With r2SCAN, we obtain for LiUO5B (space group P21/c) (at 600 kelvin) a cubic anharmonicity of the forces at classical thermal amplitudes as a percentage of the harmonic term of 22, a four-phonon scattering as a percentage of all scattering of heat-carrying phonons of 25 and a coherence contribution to lattice thermal conductivity in percent of 28.
Calculations on SnIrNb (space group F-43m) (at 300 kelvin) with r2SCAN yield a cubic anharmonicity of the forces at classical thermal amplitudes as a percentage of the harmonic term of 12, a four-phonon scattering as a percentage of all scattering of heat-carrying phonons of 4 and a coherence contribution to lattice thermal conductivity in percent of 0.00.